First-principles data

We ran r²SCAN on the Er3Cu4Sn4 (011) surface in Immm (remark: on (011), nearest to Sn) and found that its barrier to splitting adsorbed H2 in r2SCAN is 0.64 eV, its barrier to splitting gaseous H2 in r2SCAN is 0.38 eV, its energy of H2's fragments side by side in r2SCAN is 0.13 eV and its transition-state energy for splitting H2 in r2SCAN is 0.38 eV.
We ran r²SCAN on the GdZrSb (001) surface in I4/mmm and found that its barrier to splitting adsorbed H2 in r2SCAN is 0.56 eV, its barrier to splitting gaseous H2 in r2SCAN is 0.45 eV, its energy of H2's fragments side by side in r2SCAN is -0.39 eV, its transition-state energy for splitting H2 in r2SCAN is 0.45 eV and its adsorption energy of whole H2 in r2SCAN is -0.11 eV.
When the Rh3TlC (100) surface in Pm-3m is calculated with r²SCAN (remark: on the Rh2C side of (100), nearest to Rh), the barrier to splitting adsorbed H2 in r2SCAN is 0.11 eV, the transition-state energy for splitting H2 in r2SCAN is -0.24 eV and the energy of H2's fragments side by side in r2SCAN is -0.45 eV.
We ran r²SCAN on the HoNi2P2 (103) surface in I4/mmm (remark: on (103), nearest to Ni) and found that its barrier to splitting adsorbed H2 in r2SCAN is 0.51 eV, its barrier to splitting gaseous H2 in r2SCAN is 0.32 eV, its energy of H2's fragments side by side in r2SCAN is 0.27 eV and its transition-state energy for splitting H2 in r2SCAN is 0.32 eV.
We ran r²SCAN on the antiperovskite Ni3ZnC (100) surface (remark: on the NiZn side of (100), nearest to Ni) and found that its barrier to splitting adsorbed H2 in r2SCAN is 0.23 eV, its transition-state energy for splitting H2 in r2SCAN is -0.45 eV and its energy of H2's fragments side by side in r2SCAN is -0.60 eV.